Simulation summary

According to r2SCAN+rVV10, one CO molecule in amorphous SiO2 of ordinary density, built by bond switching (at one cell's bottleneck, in a ring of 10 Si and 10 O atoms, centred 2.5 Å from the nearest atom of the undisturbed glass, closest contact O to O 2.68 Å) (remark: the glass is a bond-switching model) has a hop length of 5.3 angstrom, a net displacement of the most displaced host atom in the barrier-crossing event of 0.1 angstrom, a single-jump E_a from the less stable side (coarser settings) of 0.24 eV and an E_TS − E(deeper site) for that single hop at coarser settings of 0.45 eV.
At the r2SCAN+rVV10 level, one triplet O2 molecule in porous organosilicate glass (SiCOH) with two methyl groups to three Si (modelled as Si27C18O45H54) (at one cell's bottleneck, centred 2.96 Å from the nearest atom of the undisturbed glass, closest contact O to H 2.92 Å) (remark: the glass is a bond-switching model; the search can miss sites where the gas takes an electron or reacts; a lower path may be missing; the top is approximate, as no saddle converged) shows a hop length of 1.8 angstrom, a net displacement of the most displaced host atom in the barrier-crossing event of 0.1 angstrom, a single-jump E_a from the less stable side (coarser settings) of 0.00 eV and an E_TS − E(deeper site) for that single hop at coarser settings of 0.01 eV.
According to r2SCAN+rVV10, one NO molecule in amorphous Si4O5N2 (at one cell's bottleneck, in a ring of 7 Si, 3 N and 4 O atoms, centred 2.13 Å from the nearest atom of the undisturbed glass, closest contact N to O 2.39 Å) (remark: a learned potential made the glass; the search can miss sites where the gas takes an electron or reacts) has a hop length of 3.1 angstrom, a net displacement of the most displaced host atom in the barrier-crossing event of 0.6 angstrom, a single-jump E_a from the less stable side (coarser settings) of 0.13 eV and an E_TS − E(deeper site) for that single hop at coarser settings of 1.40 eV.
According to r2SCAN+rVV10, one CO molecule in hydrogenated amorphous silicon carbonitride (SiCN:H) with 39% H (modelled as Si36N22C28H54) (at one cell's bottleneck, centred 2.1 Å from the nearest atom of the undisturbed glass, closest contact O to H 2.32 Å) (remark: the glass is a bond-switching model; for the intact gas, which may also react with the glass) has a hop length of 7.1 angstrom, a net displacement of the most displaced host atom in the barrier-crossing event of 0.1 angstrom, a single-jump E_a from the less stable side (coarser settings) of 0.32 eV and an E_TS − E(deeper site) for that single hop at coarser settings of 0.34 eV.
At the r2SCAN+rVV10 level, one CO2 molecule in amorphous Si36O75H6 cell representing SiO2 with one OH per six silicon atoms (one amorphous cell, at its Si9O9 ring bottleneck, nearest atom 1.22 Å from the center in the gas-free matrix, minimum penetrant–matrix distance C–O 2.44 Å) (remark: the glass is a bond-switching model; a lower path may be missing) shows a hop length of 3.0 angstrom, a net displacement of the most displaced host atom in the barrier-crossing event of 1.9 angstrom, a single-jump E_a from the less stable side (coarser settings) of 0.30 eV and an E_TS − E(deeper site) for that single hop at coarser settings of 0.84 eV.
At the r2SCAN+rVV10 level, one CH4 molecule in organosilicate glass (SiCOH) with one methyl group to each Si (modelled as Si22C22O33H66) (at one cell's bottleneck, centred 1.67 Å from the nearest atom of the undisturbed glass, closest contact H to H 2.10 Å) (remark: the glass is a bond-switching model) shows a hop length of 1.7 angstrom, a net displacement of the most displaced host atom in the barrier-crossing event of 1.2 angstrom, a single-jump E_a from the less stable side (coarser settings) of 0.12 eV and an E_TS − E(deeper site) for that single hop at coarser settings of 0.17 eV.